Computed values

[r2SCAN meta-GGA] CaZn5As4 (P-3m1): atomic volume = 19.6 Å³/atom
[rVV10] C9H8BrNS (P-1): atomic volume = 11.3 Å³/atom
[DFT-LDA] Pt₂Al₃ intermetallic (P3̄m1, trigonal), -2.4% uniaxial strain parallel to [0001]: atomic volume = 15.4 Å³/atom
[r2SCAN meta-GGA] FeRh2Ge (Fm-3m): atomic volume = 13.5 Å³/atom
[PET-MAD-S 1.6 (machine-learned potential)] V₂Pt₃ intermetallic (Immm, orthorhombic): atomic volume = 14.3 Å³/atom
[r2SCAN meta-GGA] Cr₆SnP (chromium tin phosphide) (Pm3̄, cubic): atomic volume = 12.3 Å³/atom
[PET-OMat-S (machine-learned potential)] Fe₂Mn₇ intermetallic (P6̄2m, hexagonal): atomic volume = 10.8 Å³/atom
[r²SCAN+rVV10] C₇H₆N₄Se (P1̄, triclinic): atomic volume = 10.7 Å³/atom
[HSE06 hybrid DFT] Ga₂TaPO₈ (Cmmm, orthorhombic), at 6 gigapascals: atomic volume = 9.4 Å³/atom
[DFT (PBEsol)] RbIn₂TiCl₆ (rubidium indium titanium chloride) (R3, rhombohedral): atomic volume = 30.4 Å³/atom
[SevenNet-0 (machine-learned potential)] erbium dialuminide (Fd3̄m, cubic), (001) biaxial strain, ε = +2.4%: atomic volume = 20.4 Å³/atom
[r2SCAN meta-GGA] ordered MnSn₀.₅Ge₀.₅ (I4mm, tetragonal), (001) biaxial strain, ε = +2%: atomic volume = 15.3 Å³/atom